r²SCAN+rVV10 with HSE06 band edges predicts that the Mg interstitial (Mg_{i}) in Bi3SbTe6 in R-3m, rhombohedral (an ordered alloy, with the pure elements as reservoirs) (remark: a lower state may be missing; not checked against measurements) has a formation energy with the Fermi level at midgap of -1.04 eV and a thermodynamically stable charge state at E_F = E_VBM + E_g/2 of 2 e. r²SCAN+rVV10 with HSE06 band edges gives a substitutional Sb impurity at the Se site (SbSe) in Ge4Se3S in P-1, triclinic (an ordered alloy, on the 2i site with 3 Ge neighbours at a mean 2.57 Å, in the growth that favours it most, with chemical potentials relative to the elements of 0 eV for Sb and -0.48 eV for Se) (remark: not checked against measurements) an E_f(q = 0, E_F = E_VBM) of 1.36 eV, an E_f(q = -1, E_F = E_VBM) of 1.57 eV and a formation energy with the Fermi level at midgap of 0.85 eV. r2SCAN meta-GGA gives a Ga atom (with a share of the trapped electrons; neighbours O at 1.83, 1.90 and 1.91 Å; nearest metal Ga at 2.43 Å; 1.72 Å from the defect) at an O vacancy (charge 0; the missing O was bonded to 2 Ga and 1 Zn; nearest metals Ga at 1.2 Å, Ga at 1.7 Å, Zn at 2.7 Å, Ga at 3.1 Å and Zn at 3.3 Å) in non-crystalline Ga-Zn oxide of metal composition Ga:Zn = 1:1 (remark: a learned potential made the glass) a defect-induced increase in the s-electron population of the atom's sphere of 0.07. r2SCAN meta-GGA predicts that a substitutional Sc impurity at the Pt site (ScPt) in PtAl2 in Fm-3m, cubic (rich limits set by the pure elements or spontaneous vacancies, ignoring other compounds) (remark: not checked against measurements) has a Sc impurity formation energy in the Pt-rich limit, referenced to bulk Sc of 4.26 eV and a Sc impurity formation energy in the Al-rich limit, referenced to bulk Sc of 1.36 eV. HSE06 hybrid DFT gives a substitutional Hg impurity at the Al site (HgAl) in wurtzite AlN in P6_3mc, hexagonal (charge +1, spin 1, about Cs symmetry, nucleus: Al with 4 N at 1.87 to 1.92 Å, 1.92 Å from the atom with the most spin) (remark: the isotropic part lacks core polarization) an a_iso(²⁷Al) of -9.43 MHz and a ²⁷Al dipolar hyperfine coupling b (A_∥ = a_iso + 2b) of 0.54 MHz. r²SCAN+rVV10 gives the band of the symmetric N-H stretch of hydrogen-bonded NH2 bonded to Si (one mode per cell) at the reacting site after the step N-H* + Ru(EtCp)(dmpd) → N-Ru(EtCp)* + Hdmpd (dmpd = 2,4-dimethylpentadienyl) on NH2/NH-terminated β-Si3N4(0001) (6.0 NH2 nm⁻², 6.0 NH nm⁻²) (1.5 nm² cell) (remark: the product may have lower forms) a mean bond distance of the stretching bonds of 1.015 Å, a bond-projected interatomic force constant in Cartesian coordinates of 39.4 eV/Å² and a H···C H-bond distance of 2.33 Å. rev-vdW-DF2 gives the reaction NiCp2* + H* → Ni(Cp)* + CpH* on Ni(111) (remark: this method puts whole depositions too far uphill) an energy change of the surface reaction, each species adsorbed on its own of -1.16 eV. r2SCAN meta-GGA predicts that a substitutional Sb impurity at the Cd site (SbCd) in zinc-blende CdTe in F-43m, cubic (net spin 0 μB at charge +1 and 1 μB at charge 0) (remark: one vibration describes it poorly; from an extrapolated curve; such values missed their lab check) has a HR factor, q = 0, starting at the q = +1 geometry of 110.